DFT results

[r2SCAN+rVV10] amorphous WO3 with 4.1 OH/nm² (model of the native oxide on W), bis(ethylcyclopentadienyl)ruthenium adsorbed on a full inhibitor layer of 3-hexyne (bound by hexyne + H* → C6H11*; 2.7 per nm²), less one molecule per cell,, surface cell area 1.46 nm² (remark: not checked against measurements; one patch of a glass that a learned potential made): energy change on adsorption of the intact molecule (negative if bound) = -0.95 eV
[transition-state theory on HSE06-D3(BJ)//r2SCAN+rVV10] amorphous MoO3 surface bearing 4.1 OH groups per square nanometer, a model of the native oxide on Mo metal, bis(ethylcyclopentadienyl)ruthenium adsorbed on a full inhibitor layer of acetic acid (bound by AcOH + OH* → C2H3O2* + H2O; 4.1 per nm²), surface cell area 1.46 nm² (remark: not checked against measurements; a structure isn't fully relaxed; its electronic state is in doubt; one patch of a glass that a learned potential made; the reference layer relaxed to a lower form; with estimated vibrations): Arrhenius activation energy for molecular desorption (250 °C) = 0.64 eV, decadic logarithm of the molecular desorption rate constant in s⁻¹ at 150 °C = 10.6, decadic logarithm of the molecular desorption rate constant in s⁻¹ at 250 °C = 12.1, decadic logarithm of the molecular desorption rate constant in s⁻¹ at 350 °C = 13.1
[optB88-vdW//r2SCAN+rVV10] bare TiN(100), bis(acetylacetonato)dicarbonylruthenium adsorbed on a full inhibitor layer of butanethiol (bound by BuSH → C4H9S* + ½ H2; 5.6 per nm²), 1.78 nm² cell (remark: not checked against measurements; the reference layer relaxed to a lower form): energy change on adsorption of the intact molecule (negative if bound) = -0.65 eV
[optB88-vdW//r2SCAN+rVV10] a-HfO2 with an OH site density of 6.7 sites/nm², reaction O-H* + Hf(NMe2)4 → O-Hf(NMe2)3* + HNMe2 (Hf(NMe2)4 = tetrakis(dimethylamido)hafnium) at a full inhibitor layer of pinacolborane (bound by HBpin + H* → BC6H12O2* + H2; 3.3 per nm²), less one molecule per cell,, surface cell area 1.19 nm² (remark: not checked against measurements; a surface atom is drawn up, over an unknown barrier; an unconfirmed saddle; one patch of a glass that a learned potential made): E_TS − E(separated reactants) = 1.50 eV, activation barrier relative to the adsorbed state = 2.80 eV, change in transition-state energy due to the inhibitor (inhibited − uninhibited, most favorable site on each) = 3.51 eV
[HSE06-D3(BJ)//r2SCAN+rVV10] native cobalt oxide, modelled as wurtzite CoO(0001) with 5.7 bridging OH/nm², reaction Ru(acac)2(CO)2 → Ru(acac)(CO)2* + acac* (Ru(acac)2(CO)2 = bis(acetylacetonato)dicarbonylruthenium), surface cell area 1.40 nm² (remark: r2SCAN+rVV10 missed its lab check on barriers; a lower path may exist): E_TS − E(separated reactants) = 0.09 eV
[HSE06-D3(BJ)//r2SCAN+rVV10] NH2/NH-terminated amorphous Si3N4 (4.3 NH2/nm², 4.3 NH/nm²), reaction N-H* + Ru(acac)2(CO)2 → N-Ru(acac)(CO)2* + Hacac (Ru(acac)2(CO)2 = bis(acetylacetonato)dicarbonylruthenium), surface cell area 2.33 nm² (remark: not checked against measurements; its edge-sharing tetrahedra may be unusually reactive; one patch of a glass that a learned potential made; the slab has a lower form): adsorbed-product state energy with respect to the isolated reactants = -0.16 eV, energy of the separated products relative to the separated reactants = 0.88 eV, desorption energy E_des of the gas-phase product = 1.04 eV
[optB88-vdW//r2SCAN+rVV10] bare Mo(110) surface, reaction MoOF4 → MoF4* + O* at a full inhibitor layer of acetic acid (bound by AcOH → C2H3O* + O* + ½ H2; 3.9 per nm²), surface cell area 1.54 nm² (remark: not checked against measurements): adsorbed-product state energy with respect to the isolated reactants = -1.44 eV
[transition-state theory on optB88-vdW//r2SCAN+rVV10] bare W(110) surface, MoOF4 adsorbed on a full inhibitor layer of aniline (bound by aniline → C6H6N* + ½ H2; 2.7 per nm²), less one molecule per cell,, 1.48 nm² surface unit cell, gas-phase pressure of 10 Pa (remark: not checked against measurements; with estimated vibrations): log10 of the equilibrium site occupancy (fraction of sites) by the intact molecule at 400 °C, neglecting reactions = 0.0
[transition-state theory on optB88-vdW//r2SCAN+rVV10] 4H-SiC(0001):H (one Si–H bond per topmost Si), MoF6 adsorbed, 0.98 nm² surface unit cell, gas-phase pressure of 10 Pa (remark: not checked against measurements; an electron probably moves on adsorption; on the hexagonally stacked one of this polytype's two terraces): log10 of the equilibrium site occupancy (fraction of sites) by the intact molecule at 250 °C, neglecting reactions = -9.1
[rev-vdW-DF2//r2SCAN+rVV10] disordered RuO2 layer on Ru(0001), with 3.8 OH per nm² (a model of ruthenium's native oxide), reaction O-H* + Hf(NMe2)4 → O-Hf(NMe2)3* + HNMe2 (Hf(NMe2)4 = tetrakis(dimethylamido)hafnium) at a full inhibitor layer of 3-hexyne (bound by hexyne → C6H10*; 0.6 per nm²), 1.57 nm² cell (remark: not checked against measurements; its electronic state is in doubt; one patch of a glass that a learned potential made): adsorbed-product state energy with respect to the isolated reactants = -2.82 eV
[transition-state theory on r2SCAN+rVV10] bare cubic TaN(100), distorted, tetrakis(ethylmethylamido)hafnium adsorbed, surface cell area 1.54 nm² (remark: not checked against measurements; a structure isn't fully relaxed; the ideal slab's distortion is peculiar to this cell): Arrhenius activation energy for molecular desorption (250 °C) = 3.75 eV, log10 of the pre-exponential factor for molecular desorption in s⁻¹ at 250 °C = 24.1, decadic logarithm of the molecular desorption rate constant in s⁻¹ at 150 °C = -20.6, decadic logarithm of the molecular desorption rate constant in s⁻¹ at 250 °C = -12.0, decadic logarithm of the molecular desorption rate constant in s⁻¹ at 350 °C = -6.3, decadic logarithm of the molecular desorption rate constant in s⁻¹ at 450 °C = -2.1
[transition-state theory on rev-vdW-DF2//r2SCAN+rVV10] bare Ru(0001) surface, reaction SiH2(NEt2)2 → SiH(NEt2)2* + H* (SiH2(NEt2)2 = bis(diethylamino)silane) at a full inhibitor layer of butanethiol (bound by BuSH → C4H9S* + ½ H2; 5.7 per nm²), 1.57 nm² surface unit cell, gas-phase pressure of 10 Pa (remark: not checked against measurements; a surface atom is drawn up, over an unknown barrier; from a constrained structure, not a true saddle; the final products' energy is unknown; the inhibitors move aside, over an unknown barrier; with estimated vibrations): common logarithm of the net per-site reaction rate in s⁻¹ at 150 °C, competition from other reactions ignored = -71.2, common logarithm of the net per-site reaction rate in s⁻¹ at 250 °C, competition from other reactions ignored = -58.2, common logarithm of the net per-site reaction rate in s⁻¹ at 350 °C, competition from other reactions ignored = -49.4